Computed values

At the r2SCAN meta-GGA level, an O atom (bonded to 2 In and 1 Ga; 3.94 Å from the defect) at an O vacancy holding one H (charge +1; as H on metal; the missing O was bonded to 4 In; nearest metals In at 2.1 Å, In at 2.1 Å, In at 2.4 Å, In at 2.5 Å and Ga at 3.4 Å) in amorphous In-Ga-O with In:Ga = 2:1 (remark: such values missed their lab check; a learned potential made the glass) shows a quadrupole coupling C_Q of ¹⁷O of 5.29 MHz and a field-gradient asymmetry η of 0.57.

At the PW6B95-D3(BJ)//ωB97X-D3(BJ) level, an intermediate of the gas-phase reaction MoH2Cp2 + Si(CH3)(OSiH3)3 → MoH2(CH3)Cp + Si(OSiH3)3(cyclo[CHCHCHCHCH]) (singlet, whose only reacting bonds are the old Mo-C and the new Mo-C; second reactant: a molecular model of a methyl; surface modeled: a low-k organosilicate) (remark: not checked against measurements) shows an enthalpy at 298 K relative to the separated reactants of 170.1 kJ/mol.

At the GGA-PBEsol level, interstitial O at the Σ9 (221)[1-10] symmetric tilt grain boundary in diamond-cubic Si (q = 0, 1 solute atom per 1.33 nm²) (remark: not checked against measurements) shows a segregation energy from an interstitial site in bulk Si (negative if bound) (most stable site) of -0.45 eV.

According to r2SCAN meta-GGA, an O atom (bonded to 2 Ga and 2 Zn; 2.53 Å from the defect) at an O vacancy with one H 2.6 Å away (charge -1; as H on metal; the missing O was bonded to 1 Ga and 3 Zn; the metals nearest to the vacant site are Ga at 1.5 Å, Zn at 1.7 Å, Zn at 1.8 Å, Zn at 3.0 Å and Ga at 3.3 Å) in amorphous oxide with a metal composition of In:Ga:Zn = 1:3:2 (remark: such values missed their lab check; a learned potential made the glass; metals trap two of the electrons, and in HSE06 such forms are almost never as stable as charge +1; the sign means little, as η is near 1) has a quadrupole coupling C_Q of ¹⁷O of 1.65 MHz and a field-gradient asymmetry η of 0.91.

At the BEEF-vdW on rev-vdW-DF2 geometries level, an ordered monolayer of the thiol C6H5F9S (R-SH → RS* + ½ H2, R = 1H,1H,2H,2H-perfluorohexyl) on clean platinum (111) surface (Γ = 3 molecules nm⁻², 1/cell) (remark: not checked against measurements) shows a reaction energy per molecule (from the uncoated surface and the gas, negative if favourable) of -1.54 eV and a work function of the uncoated surface of 5.92 eV.

According to HSE06 hybrid DFT, wurtzite GaN alloyed with Be and Hf at 8.33% and 8.33% of the cation sites, respectively (stress-free, Ga₄₀Be₄Hf₄N₄₈ SQS supercell, one configuration, monodomain) (remark: not checked against measurements) has an elastic constant C11 of 339 GPa, an elastic constant C12 of 131 GPa, an elastic constant C13 of 107 GPa, an elastic constant C33 of 345 GPa and an elastic constant C44 of 92 GPa.

At the r²SCAN+rVV10 level, a single Zn adatom on α-cristobalite SiO2(101) with 4.9 F per nm² (unreacted with the surface) (remark: this method missed its lab check) shows a binding energy against the free atom (positive if bound) of 0.14 eV.

According to HSE06 hybrid DFT, Bi on Ga's site in β-Ga2O3 (C2/m) (on the Ga site with 6 O neighbours at a mean 2.00 Å, net spin 1 μB at charge +1 and 0 μB at charge 0) (remark: the host also self-traps holes; such barriers missed their lab check, and real ones can be far lower) has a classical capture barrier from the configuration-coordinate curves (hole capture at charge 0) of 0.41 eV and a Marcus capture barrier (hole capture at charge 0) of 0.32 eV.

According to rev-vdW-DF2, the reaction Ir(MeCp)(cod)* → Ir(MeCp)* + cod* on Ir(211) precovered with 7.7 CO per nm² (1.82 nm² cell, cod: 1,5-cyclooctadiene) (remark: this method missed its lab check on clean surfaces' barriers; a lower path may have been missed; DFT didn't follow the whole path) has an activation barrier from the adsorbed reactant of 1.52 eV and an energy of the transition state relative to the gas-phase reactant of 0.15 eV.

At the r2SCAN meta-GGA level, tetragonal pentatungsten trisilicide (I4/mcm) (W₅Si₃-type, uniaxial tension along [100], other stress components relaxed) shows a volume change (at 15% tensile strain) of 6.3 %, a volume change (at 17.5% tensile strain) of 7.4 %, a volume change (at 20% tensile strain) of 8.6 %, a volume change (at 22.5% tensile strain) of 9.7 % and a volume change (at 25% tensile strain) of 11.1 %.

According to HISS + one-dimensional multiphonon theory with HSE06 coupling, the H interstitial in zincblende aluminum arsenide (spin-polarized, total moment 1 μB at charge state 0 and 0 μB at charge state -1) (remark: one charge is never the lowest (negative U); from an extrapolated curve; such values missed their lab check badly, and real capture can be far faster) has a direct multiphonon capture cross-section at 300 K (electron capture at charge 0) of 4e-16 cm².

According to binary-encounter-Bethe (BEB) theory on G0W0 levels//ωB97X-D3(BJ), gaseous benzotriazole (remark: not checked against measurements) has an electron-impact ionization rate coefficient (Maxwellian electrons, kT = 2 eV) of 5.5e-16 m³/s, an electron-impact ionization rate coefficient (Maxwellian electrons, kT = 3 eV) of 4.1e-15 m³/s, an electron-impact ionization rate coefficient (Maxwellian electrons, kT = 5 eV) of 2.5e-14 m³/s and an electron-impact ionization rate coefficient (Maxwellian electrons, kT = 10 eV) of 1.3e-13 m³/s.

At the PBE0-D3(BJ)/SMD//B3LYP-D4 level, Si-H bond oxidation by HOCl in aqueous solution (Si cluster model SiH(SiH₃)₂-H) (oxidation by a one-step mechanism, 1 mol dm⁻³ etchant, 3 explicit water molecules added) (remark: this method missed its lab check; the change with temperature is unreliable; only the oxidant's O transfer was searched, and its Cl transfer may be much faster) shows a log10 of the Eyring rate per bond in s⁻¹ (80 °C, 1 mol/L of etchant) of -4.9.

According to dielectric-dependent range-separated hybrid r²SCAN, vanadium on Mo's site beside O on Se's site in free-standing monolayer 2H-MoSe2 (remark: a charge is only barely stable; such values missed their lab check) has a transition level above valence band (+1/0) of 0.11 eV, a transition level below conduction band (+1/0) of 2.33 eV and a transition level relative to the vacuum level (+1/0) of -5.88 eV.

According to LAK on r²SCAN geometries, a Ga atom (bonded to 4 O; 3.37 Å from the defect) at interstitial H (charge +1; as a hydroxyl; nearest metals Zn at 2.4 Å, Zn at 2.4 Å, Zn at 2.6 Å, Ga at 2.7 Å and Zn at 2.7 Å) in amorphous Ga-Zn oxide (Ga:Zn = 1:1) (remark: such values missed their lab check; a learned potential made the glass; includes a lasting rearrangement of the glass) has a quadrupole coupling C_Q of ⁷¹Ga of -5.5 MHz.

At the r²SCAN+rVV10//rev-vdW-DF2 level, the overall reaction Mo(PF₃)₆(g) + 2 SiH₂I₂(g) = MoSi₂(s) + 6 PF₃(g) + 4 HI(g) (remark: this method missed its lab check, putting depositions too far uphill) shows a reaction free energy with each gas at 1 bar (200 °C) of -0.30 eV, a reaction free energy with each gas at 1 bar (300 °C) of -1.35 eV and a reaction free energy with each gas at 1 bar (400 °C) of -2.39 eV.

According to r²SCAN+rVV10, the etch step Cl2(g) → Cl (on a further Ge) + Cl (on the site's own Ge and its neighbour Ge), with the surface's Ge-Ge and Ge-Ge parted (the first reaction of Cl2 near the Ge-Ge back bond of (*Ge)(*GeH)2GeCl) on Ge(110) covered by 1 ML H (one per top Ge atom) (1.36 nm^2 surface supercell) has a zero-point correction to the activation barrier (from the adsorbed state) of -0.01 eV, a zero-point correction to the transition-state energy (relative to the separated reactants) of 0.01 eV, a zero-point correction to the adsorption energy before reaction of 0.02 eV and a zero-point correction to the reaction energy (from the separated reactants to the product) of 0.04 eV.

According to r2SCAN meta-GGA, InGaZnO4 (R3m) with B on 6.25% of the In sites (7.7×10²⁰ cm⁻³) (crystal with Ga and Zn in separate layers, periodic array of neutral dopants, at the undoped r2SCAN lattice, site symmetry 3m, no spin-orbit coupling) (remark: not checked against measurements; another form is close in energy, and other methods may prefer it) has a number of free carriers per dopant in the host's bands of 0.00.

At the HSE06 hybrid DFT level, a missing oxygen atom with 2 added fluorine atoms near the interface of o-HfO₂(100) on a-SiO₂ (d = 0.3 Å from interface 1, in the o-HfO₂ region) (remark: one site in one model) shows a net spin moment (charge state +1) of 1 μB and a largest Hirshfeld spin of one atom, on O (charge state +1) of 0.65 μB.

At the r2SCAN meta-GGA level, Ga on the Zn site complexed with a native O interstitial in monoclinic IGZO (P2/m) (no cation disorder, net spin moment 0 μB in charge state +1 and 1 μB in charge state 0, charge state +1 being a metastable configuration) (remark: one charge is never the lowest (negative U); the pair isn't bound at some charges) shows a mass-weighted displacement ΔQ between the charge states (+1/0) of 6.50 amu^½ Å and a largest displacement of an atom between the charge states (+1/0) of 1.00 Å.

At the r2SCAN meta-GGA level, InAlP₂ (P-4m2) with a substitutional Mg concentration of 3.4×10²⁰/cm³ (3.12% of Al lattice sites) (chemically ordered alloy, periodic neutral impurities, r2SCAN lattice of the undoped host, spin-orbit coupling neglected) (remark: the same calculation in HSE06 missed its lab check) shows an optical effective mass of the holes of 0.610 m_e and a unscreened plasma energy of 0.877 eV.

At the PW6B95-D3(BJ)//ωB97X-D3(BJ) level, the gas-phase reaction of IrCl(CO)₃ with (CH₃)₂NNH₂ to form Ir(CH₃N(CH₃)NH)(CO)₃ by proton transfer and HCl elimination (remark: the same calculation in ωB97M-V missed its lab check on transition metals' reaction enthalpies) shows a reaction enthalpy at 298 K of 76.2 kJ/mol.

At the RPBE level, Zr/Mg(0001) (single adatom) (remark: the same calculation in r2SCAN+rVV10 missed its lab check on barriers) shows a hopping diffusion barrier in the easiest direction of 0.088 eV.

According to r²SCAN+rVV10, the reaction Hf-N-H* + TiCl4 → Hf-N-TiCl3* + HCl (next cycle's ligand exchange; following N-H* + HfCl4 → N-HfCl3* + HCl and then N-HfCl3* + NH3 → N-HfCl2(NH2)* + HCl and then N-HfCl2(NH2)* + NH3 → N-HfCl(NH2)2* + HCl and then N-HfCl(NH2)2* + NH3 → N-Hf(NH2)3* + HCl; the grafted Hf is bonded to one N and two NH2 of the surface) on NH₂/NH-terminated β-Si₃N₄(0001) (6.0 NH₂ nm⁻², 6.0 NH nm⁻²) (periodic surface cell, 1.50 nm²) (remark: the saddle covers only a later part of the step; the saddle may be that of another motion) has a Bader charge of the reacting H atom at the transition state of 0.34 e, a Bader charge of the reacting Ti atom at the transition state of 2.09 e and a Bader charge of the reacting Cl atom at the transition state of -0.38 e.

According to r2SCAN meta-GGA, an ordered alloy formed by replacing 1 out of every 16 W atoms with Li in tungsten (Im3̄m) (uncharged W₁₅Li ordered cell, symmetry Pm-3m, pulled along [100] under uniaxial stress) (remark: not checked against measurements; earlier instabilities weren't tested) has an ideal tensile strength (first peak of the true stress) of 28.2 GPa, an engineering tensile strain at the peak stress of 15 % and a change in the ideal tensile strength from the pure host's of -12.8 %.

According to rev-vdW-DF2, an ordered monolayer of the thiol C12H26S (R-SH → RS* + ½ H2, R = dodecyl) on clean β-Mo₂N (001) surface (Γ = 3.69 molecules nm⁻², 2/cell) (remark: this kind of calculation missed its lab check; r2SCAN+rVV10's magnetism here may be an artefact; such tilts were far too large) has a mean tilt of the tails from the surface normal of 48.5 degrees.

According to r²SCAN+rVV10, a shorted capacitor of wurtzite Al0.67Sc0.33N (0001) between Pt(111) electrodes (8 cation planes thick, ordered alloy with zigzag chains of the rarer cation, fcc Pt strained to fit the film, abrupt single-domain model, with W in place of the metal of the electrode's first plane at its top interface, polarized away from the top interface, planes counted from the interface that the polarization points away from) (remark: not checked against measurements) has a mean cation Bader charge in cation plane 1 of 2.17 e, a mean cation Bader charge in cation plane 2 of 2.23 e, a mean cation Bader charge in cation plane 3 of 2.23 e, a mean cation Bader charge in cation plane 4 of 2.22 e, a mean cation Bader charge in cation plane 5 of 2.22 e and a mean cation Bader charge in cation plane 6 of 2.23 e.

At the r2SCAN meta-GGA level, an O atom (bonded to 1 In and 2 Ga; to 2 In and 2 Ga without the defect; 1.93 Å from the defect) at an O vacancy (charge +2; the missing O was bonded to 2 In and 1 Ga; nearest metals In at 2.0 Å, Ga at 2.1 Å, In at 2.7 Å, Zn at 3.1 Å and Ga at 3.1 Å) in amorphous oxide with a metal composition of In:Ga:Zn = 4:1:1 (remark: not checked against measurements; a learned potential made the glass; without the cell's charged background, about 0.2 eV higher per unit of positive charge; with the core hole its sign may differ) shows an initial-state O 1s binding-energy shift (relative to its element's mean in the defect-free film) of 0.54 eV and an initial-state O 1s binding-energy shift (relative to the same atom without the defect) of 0.47 eV.

At the HSE06 hybrid DFT level, a native Zr interstitial in monoclinic zirconia (spin-polarized, total moment 1 μB at charge state +1 and 0 μB at charge state 0) shows a transition level above valence band (+1/0) of 4.55 eV and a transition level below conduction band (+1/0) of 0.74 eV.

According to HISS, a silicon dangling bond with three carbon back bonds near the interface between SiO₂ and the polar surfaces of 4H-SiC (0.8 Å into the 4H-SiC from interface 1, the Si face, (0001), of 4H-SiC against SiO2, total charge +1, reaction: Si-F → bare Si + F in a nearby bond) (remark: one path at one site in one model; the bonds that change differ from those named; an end point may not be fully relaxed; not checked against measurements) has a reverse barrier of 2.05 eV.

According to HSE06 (partly with r²SCAN force constants) + T-matrix and Boltzmann transport, the Fe interstitial in wurtzite gallium nitride (P6₃mc) (defect charge +2, spin moment 4 μ_B, concentration 1·10²⁰ cm⁻³, neglecting scattering by free electrons and holes) (remark: the same calculation in r2SCAN missed its lab check on dopants that give free carriers; the defect's scattering is probably a little low; leaves out scattering by the defect's spin or reorientation; the force constants are rough) has a lattice thermal conductivity at 300 K (perpendicular to c) of 91.2 W/(m K) and a lattice thermal conductivity at 300 K (along c) of 86.8 W/(m K).

According to PBEsol ΔSCF on r²SCAN+rVV10 geometries, a B atom (in B2H5; bonded to 4 H and B) of the adsorbed product of the step B2H6 → H* + B2H5* (B2H6 dissociates at its B-H bond) on bare Al(111) (coverage 0.91 per nm²) (remark: not checked against measurements; the product may have lower forms) has a core-level B 1s binding-energy shift (relative to B bonded to 4 H and B in gaseous B2H6, after adding the adsorbate-free surface's work function) of -3.30 eV.